Within HSEsol, TiP2S6 in R3 is found to have a computed E_g of 2.19 eV.
Within DFT-r2SCAN, HfCu2Al in P6_3/mmc is found to have an average volume per atom of 15.0 Å3/atom.
Within DFT-PBEsol, a neutral P-on-As antisite (site 4 of 5) in In2Ga5P2As5 in Imm2 (28-atom cell, from the pure elements) is found to have a defect formation enthalpy ΔH_f of -0.11 eV.
Within HSE06+D3, indium replacing zinc in BeZnI4 in I222 (1/8 substitution) is found to have a computed max. energy gap near E_F of 1.826 eV, a computed occupied-unoccupied gap of 0.925 eV, a cell spin magnetic moment of 1 μ_B and a maximum local spin moment of 0.314 μ_B.
Copper replacing ruthenium (next to 6 Ru and 8 V) in V2Ru3Zn in P4/mmm (1/12 substitution) was studied in optPBE-vdW (remark: doubtful: it includes the strain energy of another functional's geometry), where its substitution energy equals 0.61 eV.
Within DFT-HSE06, Pt2Se3Te in P2/m is found to have a near-Fermi-level density of states (DOS, window half-width ≈ 0.4 eV) of 0.189 states/eV per atom.
Silicon replacing phosphorus in a sheet of RhPCl2 (1/9 substitution) was studied in HSE03 (remark: doubtful: the cell's symmetry or starting geometry may have kept it from a lower structure), where its computed max. energy gap near E_F equals 1.852 eV, its computed occupied-unoccupied gap equals 0.453 eV and its maximum local spin moment equals 0.294 μ_B.
NaLiMgCoF6 in R3 was studied in DFT-HSE06, where its elastic-constant Debye temperature T_D equals 491.7 K.
InAlBSb3 in Imm2 was studied in DFT (LDA), where its near-Fermi-level density of states (DOS, window half-width ≈ 0.4 eV) equals 0.112 states/eV per atom.
Within DFT-r2SCAN, lutetium replacing palladium (site 1 of 2) in D022 TaPd3 in I4/mmm (1/27 substitution) is found to have a near-Fermi-level density of states (DOS, window half-width ≈ 0.4 eV) of 0.446 states/eV per atom.
Gallium replacing germanium (site 1 of 3) in Ba2MgAu3Ge4 in P-4m2 (1/16 substitution) was studied in r2SCAN+D3(BJ)-ATM+SOC, where its near-Fermi-level density of states (DOS, window half-width ≈ 0.4 eV) equals 0.362 states/eV per atom.
Within DFT-r2SCAN, a slab model of the (001) surface of PdAu2Cu2Zn2 (thickness ≈ 12 Å, indices referred to the ordered cell, Cd substituted for the outermost Au) is found to have a workfunction of 4.02 eV.
Iridium replacing platinum (site 2 of 3) in Fe2Pt5Ni3 in P4/mmm (doped with 10% iridium) was studied in DFT-r2SCAN, where its a equals 2.710 angstrom, its c-axis length equals 18.23 angstrom, its doped-site bond distance d_avg, averaged over the 12 nearest neighbours equals 2.631 angstrom and its relative change in mean atomic volume equals -0.424 %.
Within DFT-PBEsol, the (10-10) surface of La3Bi2Se in P-3m1 (3.9 Å film) is found to have a near-Fermi-level density of states (DOS, window half-width ≈ 0.2 eV) of 0.816 states/eV per atom.
A (010) slab of Pd3Ag4 in Immm (9.9 Å thin film) was studied in PET-MAD-S 1.6 (machine-learned potential), where its γ_surf equals 1.33 J/m2.
Within DFT-PBEsol, TaVWSi6 in Fmm2 is found to have an average volume per atom of 13.5 Å3/atom.
Within DFT-r2SCAN, Mg4TeS3 in Amm2 is found to have a directional harmonic mean hole mass ⟨1/m_h*⟩⁻¹ of 0.587 m_e.
NbMo4 in I4/m was studied in PET-OMat-S (machine-learned potential), where its average volume per atom equals 16.2 Å3/atom.
Ni substituting for Rh in LiZrRhSn in F-43m (1 in 8) was studied in r2SCAN+rVV10, where its cell spin magnetic moment equals 1 μ_B and its maximum local spin moment equals 0.153 μ_B.
Within DFT-PBEsol, a neutral indium vacancy defect (5-fold site) in Cd2In2O5 in R3m (36 atoms per supercell) is found to have a computed max. energy gap near E_F of 0.262 eV and a computed occupied-unoccupied gap of 0.000 eV.
Within HSEsol, a (100) slab of Ca2MoO5 in C2 (12.9 Å thin film) (remark: doubtful: it includes the strain energy of another functional's geometry) is found to have a γ_surf of 1.07 J/m2.
A (11-20) slab of SrFeO6I in P312 (5.2 Å thin film) was studied in DFT-PBEsol (remark: not the ground state; doubtful), where its γ_surf equals 0.27 J/m2.
Within r2SCAN+rVV10, a (100) slab of Fe3Pt4Ni2 in C2/m (7.8 Å thin film) is found to have a near-Fermi-level density of states (DOS, window half-width ≈ 0.2 eV) of 0.687 states/eV per atom.
Within DFT-PBEsol, Ir3Rh3TiAl in Fmmm is found to have an incompressibility of 283 GPa.
Neutral phosphorus on the arsenic site in Al4N2PAs in R3m (32 atoms per supercell) was studied in DFT-r2SCAN, where its mean outward NN displacement Δr around the defect equals -0.052 angstrom and its largest atomic shift in the host crystal equals 0.064 angstrom.
PtAg2Hg2Cu3 in Pmmm was studied in DFT-PBEsol, where its average volume per atom equals 15.3 Å3/atom.
RbIn4I5 in I4/m was studied in DFT-HSE06, where its computed E_g equals 2.41 eV.
Within DFT-PBEsol, GdCo4B in P6/mmm is found to have a near-Fermi-level density of states (DOS, window half-width ≈ 0.4 eV) of 1.184 states/eV per atom, an electron spin polarization in an energy window around E_F of -45.65 % and a maximum local spin moment of 6.867 μ_B.
A (10-10) slab of Ba2Pt2Al in R-3m (7.5 Å thin film) was studied in SCAN+rVV10, where its workfunction equals 2.91 eV.
Within rev-vdW-DF2, a neutral titanium vacancy defect in Ti2WGe2 in P4/mbm (30 atoms per supercell) is found to have a near-Fermi-level density of states (DOS, window half-width ≈ 0.4 eV) of 0.501 states/eV per atom.
The (11-20) surface of Sc4C2SSe in P-6m2 (6.9 Å film) was studied in DFT-r2SCAN, where its γ_surf equals 1.56 J/m2.
A neutral Hf vacancy in a sheet of HfPtSe2Te2 (36-atom cell, from the pure elements) was studied in PET-MAD-S 1.6 (machine-learned potential), where its defect formation enthalpy ΔH_f equals 5.23 eV.